First-principles data

ZnMg3Cd2O6 (space group P1, triclinic) was studied in DFT-PBEsol, where its density equals 4.848 g/cm³, its mean distance to the nearest neighbour equals 2.005 Å, its lattice constant a equals 5.778 Å, its lattice constant b equals 5.778 Å, its lattice constant c equals 5.787 Å and its mean distance from the O site to its 4 nearest neighbours equals 2.048 Å. HfCaO3 (space group R-3, rhombohedral) was studied in DFT-r2SCAN, where its density equals 6.561 g/cm³, its mean distance to the nearest neighbour equals 2.095 Å, its lattice constant a equals 5.541 Å, its lattice constant c equals 15.22 Å and its mean distance from the Hf site to its 6 nearest neighbours equals 2.102 Å.